DFT results

- tetragonal PdPb2 [I4/mcm, tetragonal]: r2SCAN shear modulus G 19.5 GPa, E 53.9 GPa, Poisson's ratio 0.38, density 12.2 g/cm³, B 74.2 GPa, Ranganathan–Ostoja-Starzewski anisotropy index 0.49
- rhombohedral Cs3Ag3Sb2 [R-3m, rhombohedral]: r²SCAN+rVV10 shear modulus G 7.8 GPa, E 20.6 GPa, Poisson's ratio 0.33, density 5.54 g/cm³, B 19.8 GPa, Ranganathan–Ostoja-Starzewski anisotropy index 2.1